DFT results

crystal  space group  theory  result
AlSCl (0001)  P$\bar{3}$m1  r2SCAN+rVV10  ionisation energy 8.2 eV
Ta$_{41}$Si$_{23}$  P422  r²SCAN  atomic volume 16 Å^3/atom
RbRh$_4$Ge$_3$  P4/mmm  r2SCAN+rVV10  elastic shear modulus 36 GPa; Young modulus 89 GPa
TaCu$_3$Po$_4$ (1 0 0)  P$\bar{4}$3m  r2SCAN+rVV10  ionisation energy 4.2 eV